- amorphous mixed oxide of indium, gallium and zinc in the atomic proportions 2:1:2, O atom (neighbours Ga at 1.85 Å (which has 3 O), Ga at 1.88 Å (5 O), Zn at 2.11 Å (4 O), Zn at 2.14 Å (5 O); 3.43 Å from the defect) at an O vacancy (charge +1; the missing O was bonded to 1 In, 1 Ga and 1 Zn; nearest metals Ga at 1.9 Å, Zn at 2.1 Å, Zn at 2.6 Å, In at 3.0 Å and Ga at 3.7 Å): LAK on r²SCAN geometries (remark: a learned potential made the glass; this form is never the stable one in HSE06) spin-up minus spin-down s-electron count in the atomic PAW sphere 0.004 electrons, α minus β p-electron population in the atom's PAW sphere 0.058 electrons